Q: What does PBEsol at r2SCAN's lattice give for a complex of substitutional phosphorus on the tellurium site and substitutional phosphorus on the tellurium site (PTe–PTe) in CdTe (C1-symmetric defect with net charge +2)?
A: The bond length P-P (at the defect, 64-site cell, one k-point) is 2.218 Å.